- amorphous InGaZnO4, O atom (bonded to 2 In, 1 Ga and 1 Zn; 3.72 Å from the defect) at an O vacancy (charge +2; the missing O was bonded to 1 In and 3 Zn; nearest metals Zn at 2.2 Å, In at 2.2 Å, Zn at 2.4 Å, Zn at 2.5 Å and Zn at 3.3 Å): HSE06 on r2SCAN geometries (remark: such values missed their lab check; a learned potential made the glass) ¹⁷O quadrupole coupling C_Q (eQV_zz/h) 3.21 MHz